DFT results

The reaction O-H* + Ru(acac)3 → O-Ru(acac)2* + Hacac (Ru(acac)3 = tris(acetylacetonato)ruthenium) at a full inhibitor layer of (dimethylamino)trimethylsilane (bound by SiMe3(NMe2) + H* → SiC3H9* + C2H7N; 0.7 per nm²) on methylated amorphous SiO2 (a model of SiOCH), with 2.8 Si-CH3 and 1.4 OH per nm² (1.45 nm² cell) was studied in r2SCAN+rVV10 (remark: an unconfirmed saddle; one patch of a glass that a learned potential made; the slab may have a lower form), where its min of the two reacting H-O distances at the TS equals 1.15 angstrom, its longer forming-or-breaking H-O distance at the TS equals 1.30 angstrom, its smallest of 3 reacting Ru–O interatomic distances at the saddle point equals 2.03 angstrom and its longest of the 3 reacting Ru–O distances at the transition state equals 3.72 angstrom.

Within ωB97M-V//ωB97X-D3(BJ), gaseous Hhfac (name: hexafluoroacetylacetone (enol)) is found to have an energy change of the cation on relaxation from the neutral geometry of -0.35 eV and a ΔE for anion relaxation from the neutral equilibrium structure of -0.49 eV.

the reaction AlH(CH3)2* → Al(CH3)2* + H* on Al-terminated θ-CuAl2(001) precovered with 2.2 acac per nm² (1.83 nm² cell, acac: acetylacetonate) was studied in optB88-vdW//rev-vdW-DF2 (remark: the same calculation in rev-vdW-DF2 missed its lab check on clean surfaces' barriers; the layer has a lower arrangement that the search missed; the surface itself rearranges; counts from the reactant's rearranged layer; the clean surface's cell may differ in width), where its change in apparent activation energy relative to the clean surface, both measured from the gas phase equals 0.21 eV.

the reaction TiI4* + Si* → TiI3* + SiI* on Si-terminated TiSi(210) (axes b < c < a) was studied in optB88-vdW//rev-vdW-DF2 (remark: this method puts whole depositions too far uphill), where its ΔE of reaction with adsorbates at infinite separation equals 0.01 eV.

The reaction Al* + 3 F* + 2 Sn(acac)2(g) → Al vacancy + AlF(acac)2(g) + 2 SnF(acac)(g) at a top Al atom (originally bonded to 4 F and 2 O) on AlOF in the amorphous phase (in a rebuilt form of the surface, 1.39 nm² cell) was studied in ωB97M-V//r2SCAN+rVV10 (remark: r2SCAN+rVV10 missed its lab check on which materials etch; one site of one small amorphous model), where its overall energy of reaction per atom etched equals 3.92 eV.

An O atom (bonded to 3 Ga; 1.79 Å from the defect) at interstitial H (charge -1; as a hydroxyl; nearest metals Zn at 2.3 Å, Zn at 2.4 Å, Ga at 2.5 Å, Ga at 2.6 Å and In at 2.6 Å) in amorphous phase of In-Ga-Zn-O with 3:1:1 cation stoichiometry was studied in r²SCAN (remark: such values missed their lab check; a learned potential made the glass; it may ionize in a larger cell; metals trap two of the electrons, and in HSE06 such forms are almost never as stable as charge +1), where its ¹⁷O quadrupole coupling C_Q (eQV_zz/h) equals 4.61 MHz and its quadrupolar asymmetry parameter η<sub>Q</sub> equals 0.35.

Within rev-vdW-DF2, the band of the bend of OH bonded to two Al and Hf (mixed with the bend of OH bonded to two Al; the highest in wavenumber of 3 such; one mode per cell) at the reacting site after the step O-H* + Hf(OMe)4 → O-Hf(OMe)3* + MeOH on surface-hydroxylated α-Al<sub>2</sub>O<sub>3</sub>(0001) with bridge-bonded OH at an areal density of 15.3 nm⁻² (1.4 nm² cell) (remark: such values missed their lab check in r2SCAN+rVV10; the product may have lower forms) is found to have a harmonic vibrational wavenumber ν̃ of 987 cm⁻¹.

Within r2SCAN+rVV10 on rescaled r2SCAN geometries, H trapped at a vacancy of Ti in TiAl3 [I4/mmm] (H next to 1 Ti and 3 Al) (remark: not checked against measurements; a site further from the vacancy may bind it more) is found to have a binding energy E<sub>b</sub> between the vacancy and the H interstitial (zero-point vibrations omitted, positive if binding is favourable) of -0.08 eV and an energy released when the vacancy captures an interstitial H atom (positive if exothermic, with r²SCAN zero-point correction) of -0.07 eV.

An O atom (neighbours Ga at 1.81 Å (which has 4 O), Zn at 1.91 Å (4 O), In at 2.11 Å (6 O)) in amorphous phase of In-Ga-Zn-O with 2:2:1 cation stoichiometry (defect-free, quenched sample 3, 1 eV broadening, energy scale calibrated to ZnO's measured peak) was studied in r2SCAN with half a core hole (remark: such values missed their lab check; a learned potential made the glass), where its leading-edge position of the O K-edge XAS at σ<sub>abs</sub> = 0.25 Mb equals 532.12 eV, its normalized first moment of the O K-edge XAS spectrum over 528–548 eV equals 539.06 eV, its X-ray absorption peak energy E<sub>p</sub> (O K edge, 1st of 2 peaks) equals 534.0 eV and its O K-edge XAS peak position (peak 2 of 2) equals 538.3 eV.

Within r2SCAN-D4//ωB97X-D3(BJ), ion-pair production in the gas phase (e + IrOI2 → IrI2⁺ + O⁻ + e) (remark: not checked against measurements; a ground state's spin is unsure) is found to have an E<sub>th</sub> (thermochemical, 0 K) of 12.19 eV.

Within detailed balance with unit sticking on rev-vdW-DF2, MoOBr<sub>3</sub> on Mo(321) (remark: this method missed its lab check on binding energies; some starts fell apart, so it may be short-lived) is found to have a log₁₀ of the desorption rate coefficient in s⁻¹ at 200 °C of -52.8, a log₁₀ of the desorption rate coefficient in s⁻¹ at 300 °C of -40.3 and a log₁₀ of the desorption rate coefficient in s⁻¹ at 400 °C of -31.5.

the tetragonal (P42/nmc) phase of Hf<sub>0.5</sub>Zr<sub>0.5</sub>O<sub>2</sub> doped with Sc on 12.5% of cation sites, with 3.12% of the O sites vacant for charge compensation (clamped to the polar phase's (111) plane at +2% biaxial strain, in its own lowest orientation, one quasi-random Hf14Zr14Sc4O62 cell) was studied in HSE06 on r2SCAN+rVV10 geometries (remark: not checked against measurements; the tetragonal cell is distorted, and is tetragonal only on average), where its computed VBM–CBM gap (counting any defect levels) equals 5.7 eV.

Re<sub>2</sub>Al intermetallic [I4/mmm] (0.2 at.% excess Re) was studied in PBEsol + transition-state theory with r2SCAN vibrations (remark: the same calculation in r2SCAN missed its lab check on diffusion in compounds; the path's top is no true saddle, so the barrier is a little low; a lower path may exist), where its local Arrhenius slope −k<sub>B</sub> ∂ln D/∂(1/T) at 300 °C for net-transport, non-tracer D of whole formula units along c equals 6.91 eV, its lg(D<sub>∥c</sub>/(cm²/s)) for net, non-tracer transport of complete formula units, T = 100 °C equals -91.4, its lg(D<sub>∥c</sub>/(cm²/s)) for net, non-tracer transport of complete formula units, T = 300 °C equals -58.8 and its lg(D<sub>∥c</sub>/(cm²/s)) for net, non-tracer transport of complete formula units, T = 400 °C equals -49.7.

Within PBE0-D3(BJ)/SMD//B3LYP-D4 with no outer waters and a literature proton hydration energy, the ionization of [VF(H<sub>2</sub>O)<sub>5</sub>]²⁺ in water to H⁺ and the conjugate base [VF(OH)(H<sub>2</sub>O)<sub>4</sub>]⁺ (remark: the same calculation in ωB97M-V/SMD missed its lab check; the method's mean absolute error on like measurements is 4.1 log units) is found to have a −log K<sub>a</sub> at 25 °C of -0.4.

Within r²SCAN, an In atom (bonded to 5 O; 2.96 Å from the defect) at interstitial H (charge +1; as a hydroxyl; nearest metals In at 2.6 Å, In at 2.6 Å, In at 3.0 Å, Ga at 3.0 Å and Zn at 3.3 Å) in amorphous InGaZnO4 of low density (4.75 g/cm³) (remark: such values missed their lab check, which had only other elements; a learned potential made the glass) is found to have a ¹¹⁵In quadrupolar coupling constant C_Q of 256 MHz and a quadrupolar asymmetry parameter η<sub>Q</sub> of 0.88.

the reaction Ir(hfac)(CO)2* + O* → Ir(CO)2* + CF3C(O)2CHC(CF3)O* on Ir(211) (hfac: hexafluoroacetylacetonate) was studied in optB88-vdW//rev-vdW-DF2 (remark: this method puts whole depositions too far uphill), where its ΔE of reaction with adsorbates at infinite separation equals 0.31 eV.

the gas-phase reaction ZnMeEt → ZnEt + Me was studied in ωB97M-V//PBE0-D3(BJ) (remark: this method missed its lab check), where its BDE at 298 K equals 305.1 kJ mol⁻¹, its Gibbs free energy of reaction at 298 K and 1 bar equals 262 kJ mol⁻¹, its Gibbs free energy of reaction at 500 K and 1 bar equals 230 kJ mol⁻¹ and its Gibbs free energy of reaction at 700 K and 1 bar equals 199 kJ mol⁻¹.

Within LDA, a 4-layer stack of H-MoTe2 in AbA BcB CaC AbA stacking (sites lettered from the bottom, anions in capitals) (remark: not checked against measurements) is found to have a vacuum-aligned VBM (upper-side vacuum) of -5.075 eV and an E<sub>C</sub> − E<sub>vac</sub>,top of -4.320 eV.

A Zn atom (neighbours O at 1.97, 1.99 and 2.01 Å; H at 1.67 Å; nearest metal Zn at 3.00 Å; 1.67 Å from the defect) at interstitial H (charge 0; as H on metal; nearest metals Zn at 1.7 Å, Zn at 1.7 Å, In at 2.8 Å, Zn at 3.0 Å and In at 3.0 Å) in amorphous indium zinc oxide with an atomic In:Zn ratio of 1:5 was studied in r²SCAN (remark: a learned potential made the glass; the structure isn't a minimum in HSE06; the isotropic part lacks core polarization; this form is never the stable one in HSE06), where its a<sub>iso</sub>(⁶⁷Zn) equals -19.4 MHz, its ⁶⁷Zn hyperfine coupling A<sub>xx</sub> (smallest-magnitude principal value) equals -12.1 MHz, its intermediate-magnitude principal component of the zinc-67 hyperfine interaction equals -19.6 MHz and its largest-magnitude principal value of the ⁶⁷Zn hyperfine tensor equals -26.4 MHz.

The reaction aniline → NHPh* + H* (by N-H scission, on the surface's metal atoms) on W(110) + (2×1)-O(3-fold hollow) at θ = 1/2 (1.13 nm² cell) was studied in RPBE//r2SCAN+rVV10 (remark: r2SCAN+rVV10 missed its lab check on barriers), where its reaction barrier from the adsorbed state equals 1.26 eV and its E<sub>TS</sub> relative to the separated reactants equals 1.32 eV.

CH<sub>3</sub>N* → CH<sub>2</sub>N* + H* on the Si-terminated Mo<sub>5</sub>Si<sub>3</sub>(110) surface was studied in RPBE//rev-vdW-DF2, where its activation energy (E<sub>a</sub>) relative to the adsorbed reactant state equals 1.17 eV.

Within r2SCAN+rVV10, an O atom (in C4O4W; bonded to C, and to Ru of the surface; one of 2 alike) of the adsorbed product of the step W(CO)5* → W(CO)4* + CO* (earlier: W(CO)6 dissociates at its bond to CO) on adsorbate-free Ru(0001) (coverage 0.99 per nm²) (remark: the product may have lower forms) is found to have a length of the O–C bond of 1.23 angstrom, an interatomic distance of the O-Ru bond (adsorbate to substrate) of 2.20 angstrom and a vertical offset Δz from the highest non-H atom of the pre-adsorption surface of 2.2 angstrom.

Within r2SCAN+rVV10, the reaction Zr* + 4 F* + 2 Sn(acac)2(g) → Zr vacancy + ZrF2(acac)2(g) + 2 SnF(acac)(g) at a top Zr atom (originally bonded to already come out onto the surface, 6.4 Å from its site, and has 6 F) on F-terminated m-ZrO<sub>2</sub>(-111) (18.0 F nm⁻²) (in a rebuilt form of the surface, 1.33 nm² cell) (remark: this method missed its lab check on which materials etch; the surface has many rebuilt forms, and lower ones may exist; the surface is metastable, as it has a lower form) is found to have an overall energy of reaction per atom etched of 1.64 eV.

Within r2SCAN+rVV10, an unsupported (100) slab of rutile TiO<sub>2</sub> (space group P42/mnm) containing 6 cation layers (in-plane lattice relaxed, with areas as cut, bare) (remark: not checked against measurements; these methods wrongly put other TiO2 phases below rutile) is found to have a relative energy E<sub>rel</sub> (bulk P42/mnm rutile = 0) of 321.1 meV per cation.